Q: What does r2SCAN+rVV10 give for HgBeO2 (#4)?
A: The crystal density is 8.29 g/cm³, the energy relative to competing phases is 126 meV/atom and the atomisation energy per atom is 4.19 eV/atom.

Task: estimate the r2SCAN+U result for LiCu3MnTeO6 (#5).
Answer: atomic volume 12.2 Å3/atom